Simulation summary

formula	case	theory	shortest distance from the molecule's H to the surface's Ru [Å]	elongation of the molecule's most stretched H-H bond on adsorption [%]	net Bader charge of the adsorbed molecule [e]
bare (0001) face of ruthenium	H2 adsorbed on a full inhibitor layer of 2,2,6,6-tetramethyl-3,5-heptanedione (enol) (bound by Hthd → C11H19O2* + ½ H2; 1.9 per nm²), cell footprint 1.57 nm²	r²SCAN+rVV10	1.73	20	-0.01